First-principles data

Compound; Symmetry; System; Functional; Volume [Å³/atom]
GaInSeTe; P-6m2, #187; +0.5% biaxial strain in the (0001) plane; PBE+D3(BJ); 30
Ge5Si3; P3m1; -; GFN1-xTB (tight binding); 23